Simulation summary

With r2SCAN+rVV10//rev-vdW-DF2, we obtain for the reaction MoO2(acac)2* → MoO2(CH3C(O)CHC(CH2)O)(acac)* + H* on Mo(321) precovered with 5.4 CH3 per nm² (1.67 nm² cell, acac: acetylacetonate) (remark: the same calculation in rev-vdW-DF2 missed its lab check on clean surfaces' barriers; the layer rearranges into a higher form than its reference, and a lower one may exist; a stray imaginary mode, so a lower structure may lie near; the search may have missed a lower arrangement of the layer) an activation energy from the adsorbed reactant of 0.68 eV.
With optB88-vdW//rev-vdW-DF2, we obtain for the reaction NH2* → NH* + H* on Rh(100) (remark: the same calculation in rev-vdW-DF2 missed its lab check) an activation energy from the adsorbed reactant of 1.18 eV.
With r2SCAN+rVV10//rev-vdW-DF2, we obtain for the reaction IrO(acac)* → IrO* + acac* on Ir(100) (acac: acetylacetonate) (remark: the same calculation in rev-vdW-DF2 missed its lab check; the barrier may be too low, as DFT didn't follow the whole path) an activation energy from the adsorbed reactant of 1.08 eV.
With rev-vdW-DF2, we obtain for the reaction (CH3)2NNH2* → N(CH3)2* + NH2* on Ru(0001) precovered with 9.8 NH per nm² (1.02 nm² cell) (remark: this method missed its lab check on clean surfaces' barriers; the layer rearranges into a higher form than its reference, and a lower one may exist) an activation energy from the adsorbed reactant of 0.71 eV.
Calculations on the reaction Al(CH3CH(CH2)CH3)(Cp)* → Al(Cp)* + CH3CH(CH2)CH3* on Al/Cu-terminated θ-CuAl2(101) with rev-vdW-DF2 (remark: this method missed its lab check) yield an activation energy from the adsorbed reactant of 0.65 eV.
Calculations on the reaction Ni(Me-amd)2* → Ni(CH3NC(CH3)NCH2)(Me-amd)* + H* on Al/Ni-terminated NiAl(110) precovered with 2.4 Me-amd per nm² (1.64 nm² cell, Me-amd: N,N'-dimethylacetamidinate) with r2SCAN+rVV10//rev-vdW-DF2 (remark: the same calculation in rev-vdW-DF2 missed its lab check on clean surfaces' barriers; an adsorbed state may be short-lived) yield an activation energy from the adsorbed reactant of 1.08 eV.
Calculations on the cyclo[C(CH<sub>2</sub>)CCCHCH]* → cyclo[C(CH)CCCHCH]* + H* step on D0₂₃-ZrAl<sub>3</sub>(110) (Al termination) with RPBE//rev-vdW-DF2 yield an activation energy from the adsorbed reactant of 1.58 eV.